Calculated properties

r²SCAN run on H6IrK2Li in #164 (remark: without LO-TO splitting) finished: highest phonon wavenumber at q = 0 (without LO–TO splitting) = 2004 cm-1
HSE06+D3(BJ) run on Bi3F4S4Sb in #6 finished: m_e* = 0.51 m_0